{"compound": "orthorhombic nickel monosilicide (NiSi)", "space_group": "No. 62", "system": "C_Ni–O_Ni defect pair, with both C and O off-center,, MnP-type structure, 96-site supercell, pair separation 2.78 Å (ideal site separation 2.65 Å), no shared host neighbours, C coordinated by 4 Si and 1 Ni, O by 3 Si", "method": "r²SCAN", "nearest O–Si separation [Å]": 1.78, "off-centre shift of oxygen relative to its lattice site [Å]": 1.16}